1. CaAu2Si2 in I4/mmm: PBEsol density 8.78 g/cm3, DOS at E<sub>F</sub> 0.27 per eV per atom
2. K<sub>7</sub>GeO<sub>8</sub>P in P2<sub>1</sub>, compare: mixture: RPBE V<sub>0</sub> (RPBE) 20.97 Å^3/atom, E<sub>form</sub> (GGA-RPBE) -1.750 eV/atom
3. WSn<sub>3</sub>O<sub>6</sub> in P2<sub>1</sub>/m: r2SCAN formation energy per atom -1.7 eV/atom
4. SnCa<sub>3</sub>Sr<sub>3</sub>GeS<sub>8</sub> in R3m: r²SCAN+rVV10 shear modulus 29 GPa, Young modulus 73 GPa
5. SnBeAg<sub>2</sub>S<sub>4</sub> in I-42m: r2SCAN e-ph coupling parameter for 0.1 doped holes per atom using the r²SCAN functional 0.34, r2SCAN ω<sub>ln</sub> for hole doping of 0.1 per atom 12.4 meV, anisotropic T<sub>c</sub> at a doping of 0.1 holes per atom (r2SCAN) 0.2 K, superconducting T<sub>c</sub> at 0.1 holes/atom (r2SCAN) 0.1 K
6. IrFeO<sub>2</sub> in R-3m: r²SCAN+U, with independent particles film extinction coefficient at 365 nm 1.91, thin-film refractive index (n) at λ = 365 nm 1.66
7. Ca<sub>10</sub>Sr<sub>5</sub>Li<sub>2</sub>Si<sub>4</sub>S<sub>18</sub>(0001) surface in P3m1: r²SCAN+rVV10 E<sub>surf</sub> 0.5 J m⁻²
8. Ge2SeS in Pmc21, temperature: 900, bands: hse06, carriers: electrons, doping: 19: phonons at Γ and the response to a field (r²SCAN+rVV10) static dielectric constant used in AMSET 19.4, effective PO phonon energy ħω_PO 28 meV